## amorphous SiO2 with 4.1 OH/nm², band of the symmetric C-H stretch of CH2 bonded to two C (mixed with the symmetric C-H stretch of CH3 bonded to C; one mode per cell) at the reacting site before the step O-H* + O-Si(nPr)Cl2* → (O)2Si(nPr)Cl* + HCl (earlier: Si(nPr)Cl3 binds at O-H and loses Cl as HCl), cell area 1.5 nm²
r²SCAN+rVV10 results
remark: one small patch, and a learned potential made the glass
mean length of the stretching bonds: 1.096 Å
Cartesian force constant between the bond's two atoms (along the bond): 28.8 eV/Å²
share of the named motion in the band: 67 %